Computed values

Q: What does r2SCAN+rVV10 give for BaPaN2 (P63/mmc)?
A: The specific surface energy of the easiest face in its most favourable termination is 0.81 J m⁻² and the work function Φ for the most stable facet and termination is 3.32 eV.